First-principles data

With r2SCAN+rVV10, we obtain for C10H16N6O6 [P21/c] a nearest neighbours (H–N) of 1.05 Å, a nearest neighbours (C–H) of 1.07 Å, a nearest neighbours (O–N) of 1.25 Å and a nearest neighbours (C–N) of 1.33 Å. With r2SCAN, we obtain for Zr4Fe2In5 [P2/m] a nearest neighbours (Fe–Fe) of 2.53 Å, a nearest neighbours (Zr–Fe) of 2.61 Å, a nearest neighbours (Fe–In) of 2.81 Å and a nearest neighbours (In–In) of 2.98 Å. With r2SCAN+U, we obtain for Co2TeO3 [C2/c] a nearest neighbours (Co–O) of 1.94 Å and a nearest neighbours (Te–O) of 1.99 Å. With r2SCAN, we obtain for HfPd9Bi2 [P4/mmm] a nearest neighbours (Hf–Pd) of 2.79 Å, a nearest neighbours (Pd–Pd) of 2.79 Å and a nearest neighbours (Pd–Bi) of 2.87 Å. With r2SCAN, we obtain for Ba12Pt2Ag5 [C2/m] a nearest neighbours (Ba–Pt) of 3.09 Å and a nearest neighbours (Ba–Ag) of 3.25 Å. With r2SCAN, we obtain for Li4CuAl3O8 [R-3m] a nearest neighbours (Al–O) of 1.91 Å, a nearest neighbours (Cu–O) of 1.97 Å and a nearest neighbours (Li–O) of 2.06 Å. With r2SCAN, we obtain for Y4Pd3Ga [Pmm2] a nearest neighbours (Pd–Ga) of 2.81 Å, a nearest neighbours (Pd–Pd) of 2.87 Å and a nearest neighbours (Y–Pd) of 2.90 Å. With r2SCAN, we obtain for YPtGa2 [Cmcm] a nearest neighbours (Ga–Ga) of 2.60 Å, a nearest neighbours (Pt–Ga) of 2.63 Å and a nearest neighbours (Y–Pt) of 2.93 Å. With r2SCAN+rVV10, we obtain for Tl2GeBrCl3 [I4mm] a nearest neighbours (Ge–Cl) of 2.54 Å, a nearest neighbours (Ge–Br) of 2.89 Å, a nearest neighbours (Tl–Br) of 3.10 Å and a nearest neighbours (Tl–Cl) of 3.11 Å. With r2SCAN, we obtain for HfRh5Ge [P4/mmm] a nearest neighbours (Rh–Ge) of 2.46 Å, a nearest neighbours (Hf–Rh) of 2.76 Å and a nearest neighbours (Rh–Rh) of 2.76 Å. With r2SCAN+rVV10, we obtain for Na2CePuTe4 [P2/m] a nearest neighbours (Pu–Te) of 3.15 Å, a nearest neighbours (Ce–Te) of 3.19 Å and a nearest neighbours (Na–Te) of 3.22 Å. With r2SCAN+rVV10, we obtain for K2CeSnTe4 [P2/m] a nearest neighbours (Sn–Te) of 3.12 Å, a nearest neighbours (Ce–Te) of 3.16 Å and a nearest neighbours (K–Te) of 3.49 Å. Calculations on Y2Ir2Zn [Immm] with r2SCAN yield a nearest neighbours (Ir–Zn) of 2.59 Å and a nearest neighbours (Y–Ir) of 2.92 Å. With r2SCAN, we obtain for Rb2CeAs2O6 [P-3m1] a nearest neighbours (As–O) of 1.77 Å, a nearest neighbours (Ce–O) of 2.25 Å and a nearest neighbours (Rb–O) of 3.02 Å. Calculations on NiSeS [P213] with r2SCAN yield a nearest neighbours (Se–S) of 2.23 Å and a nearest neighbours (Ni–S) of 2.41 Å. With r2SCAN, we obtain for RaZn2Si2O7 [Cmcm] a nearest neighbours (Si–O) of 1.60 Å, a nearest neighbours (Zn–O) of 1.94 Å and a nearest neighbours (Ra–O) of 2.73 Å.